| Crystal | Space group | Theory | Result |
|---|---|---|---|
| tetragonal Co2GdGeSi | #107 | DFT (PBE) | density of states N(E) averaged over approximately E_F ± 0.2 eV 0.666 states/eV per atom; spin polarization near the Fermi level 8.06 %; largest local spin magnetic moment μ_spin 6.792 μB |
| monoclinic Zr4HfN5 | #12 | DFT (PBE) | density of states N(E) averaged over approximately E_F ± 0.2 eV 0.342 states/eV per atom |